Q: What does r2SCAN+rVV10 give for AuAlF$_{8}$ in P$\bar{1}$?
A: The shear modulus is 23 GPa and the Young modulus is 54 GPa.

Task: estimate the r²SCAN result for Zn16Sn8Si8P31H in P1.
Answer: shear modulus 44 GPa and Young modulus 111 GPa

Task: estimate the r2SCAN+U result for Cu$_{2}$MgO$_{4}$ in I4$_{1}$/amd.
Answer: shear modulus 28 GPa and Young modulus 77 GPa

Task: estimate the r²SCAN result for SiO$_{2}$ in R$\bar{3}$c.
Answer: shear modulus 87 GPa and Young modulus 214 GPa
In the lab, SiO2 (amorphous) shows a shear modulus of 30 GPa. In the lab, SiO2 (amorphous, fused quartz) shows a Young's modulus of 70 GPa.

Q: What does r²SCAN give for NbPtSn in F$\bar{4}$3m?
A: The shear modulus is 45 GPa and the Young modulus is 124 GPa.

Q: What does r²SCAN give for Zr$_{4}$BN in P4$_{1}$22?
A: The shear modulus is 65 GPa and the Young modulus is 165 GPa.

Q: What does r²SCAN give for Sr$_{3}$Ga$_{2}$As$_{2}$S$_{2}$ in R$\bar{3}$m?
A: The shear modulus is 38 GPa and the Young modulus is 93 GPa.

Task: estimate the r²SCAN result for Ta$_{7}$MoN$_{8}$ in Imm2.
Answer: shear modulus 253 GPa and Young modulus 616 GPa